DFT results

Task: estimate the SCAN+rVV10 result for Ni<sub>2</sub>RhTi (space group I4/mmm, no. 139) (on the lattice of TiRhCu2).
Answer: magnetic moment 0.28 μ_B/atom

Q: What does r2SCAN+rVV10 give for Cr<sub>2</sub>In<sub>3</sub>NiO<sub>6</sub> (space group C2/m, no. 12) (remark: not the ground state)?
A: The magnetic moment is 0.59 μ_B/atom.

Q: What does PBEsol give for FeCo5Al3Si3 (space group Imm2)?
A: The magnetic moment is 0.19 μ_B/atom.

Q: What does HSE06 give for AgAl<sub>3</sub>FeMn (space group I4/mmm, no. 139)?
A: The magnetic moment is 0.95 μ_B/atom.

Q: What does TPSS give for MnCoTe (space group F-43m)?
A: The magnetic moment is 1.33 μ_B/atom.

Q: What does v2-sregTM give for Ca2CoNiIn4 (space group Amm2) (on the lattice of Ca2NiAuIn4)?
A: The magnetic moment is 0.15 μ_B/atom.

Q: What does r2SCAN0 give for CoCs<sub>2</sub>Pd<sub>2</sub>S<sub>4</sub> (space group Fmmm, no. 69)?
A: The magnetic moment is 0.11 μ_B/atom.

Q: What does SCAN give for Sr2LaFeO6 (space group Fm-3m) (on the lattice of Ba2LaFeO6)?
A: The magnetic moment is 0.30 μ_B/atom.